Computed values

[PET-OMat-S (machine-learned potential)] Ni8Sn2Sb [Immm, no. 71]: volume = 14 Å³ per atom
[DFT-HSE06] Mo9Pt2Ag [P2/m, no. 10], neutral silver-on-platinum antisite (Ag_Pt), periodic cell with 24 atoms: density of states within about 0.4 eV of the Fermi level = 0.570 states/eV per atom
[DFT-HSE06] Ba4Bi2O [I4mm, no. 107]: computed band gap = 1.1 eV
[DFT-r2SCAN] ordered Sr2Mg0.5Zn0.5As2 [Cm, no. 8]: volume = 28 Å³ per atom
[DFT-r2SCAN] Sc3AsS2 [P-3m1, no. 164]: volume = 19 Å³ per atom
[PBEsol+DMFT] Au5Sn [R32, no. 155], iron atom occupying a tin lattice site (Fe_Sn), site fraction 1/4: largest lasting moment of a d shell in the paramagnet = 2.843 μB, largest instantaneous moment of a d shell = 2.915 μB
[DFT (LDA)] Ru5Rh2Al7 [P2/m], Ag substituting for Ru (site 2 of 3), 1 in 10: density of states within about 0.4 eV of the Fermi level = 0.521 states/eV per atom
[DFT-r2SCAN] Cd4MnSe4Te [I-4, no. 82], iodine atom occupying a tellurium lattice site (I_Te), site fraction 1/4 (remark: doubtful: the moment doesn't fit the electron count, so bands are partly filled on this k-mesh): net spin moment of the cell = 19.25 μB, largest spin moment on one atom = 4.413 μB
[DFT (LDA)] CaLa4N4 [I4/m, no. 87]: computed band gap = 0.0 eV
[DFT-PBEsol] Ga2AsBi [I-42d], (110) surface, 10.6 Å film: ionization potential = 4.4 eV
[DFT-r2SCAN] TiAu3Zn2 [P4/mmm, no. 123]: net moment = 0.2 μB per atom
[DFT-r2SCAN] In4TeS [C2/m]: lattice constant a = 12.87 Å, lattice constant b = 4.222 Å, lattice constant c = 12.36 Å, density = 6.121 g/cm³, mean distance to the nearest neighbour = 2.903 Å, β of the conventional cell = 90.17 °
[r2SCAN+D3(BJ)] PtBr2I2 [C2/m, no. 12], sulfur atom occupying a bromine lattice site (S_Br), site fraction 1/10: lattice constant a = 8.286 Å, lattice constant b = 9.088 Å, lattice constant c = 3.962 Å, mean distance from the doped site to its nearest neighbour = 2.305 Å, change in volume per atom = -0.764 %
[HSE06+D3(BJ)] Hf5Se7Te3 [Cm], neutral Te vacancy (site 1 of 3), 30-atom cell: computed widest gap near the Fermi level = 0.930 eV, computed gap between filled and empty levels = 0.000 eV
[DFT-PBEsol] Fe4Pt4Pd2Mn5Ni [P2/m, no. 10] (remark: not the ground state): density = 12.16 g/cm³, mean distance to the nearest neighbour = 2.615 Å, lattice constant a = 5.342 Å, lattice constant b = 7.404 Å, lattice constant c = 5.350 Å, β of the conventional cell = 90.94 °
[PET-OMAD-S (machine-learned potential)] CuAlSTe [I212121], N substituting for S, 1 in 8: substitution energy = 1.0 eV
[DFT-HSE06] TiV5Sb2 [P-4m2, no. 115], silicon atom occupying an antimony lattice site (Si_Sb), site fraction 1/8 (remark: doubtful: it includes the strain energy of another functional's geometry): substitution energy = -0.4 eV
[DFT-r2SCAN] Ti3MoN2(1 0 0) slab [C2/m, no. 12], t_film = 8.5 Å: density of states within about 0.2 eV of the Fermi level = 0.592 states/eV per atom
[DFT-r2SCAN] ScAsS [P4/nmm], (100) surface, 10.9 Å film: mean distance to the nearest neighbour = 2.523 Å, distance between the film's outermost nuclei = 9.694 Å, shortest distance between two atoms = 2.447 Å
[DFT-r2SCAN] TaIr8 [I4/mmm], (100) surface, 8.2 Å film: work function = 4.8 eV
[DFT-r2SCAN] BaMnFeP2 [I-4m2]: computed band gap = 0.0 eV
[vdW-DF2] MgMnAu2 [P4/mmm, no. 123], silver atom occupying a magnesium lattice site (Ag_Mg), site fraction 1/8 (remark: doubtful: it includes the strain energy of another functional's geometry): substitution energy = 1.3 eV
[optB88-vdW] WCo(11-20) slab [R-3m, no. 166], t_film = 8.0 Å: density of states within about 0.2 eV of the Fermi level = 1.265 states/eV per atom, spin polarisation near the Fermi level = -9.49 %, largest spin moment on one atom = 0.868 μB
[MS-B86bl] PdNi4Cu4(1 1 0) slab [I4/mmm, no. 139], t_film = 10.7 Å: net moment = 0.3 μB per atom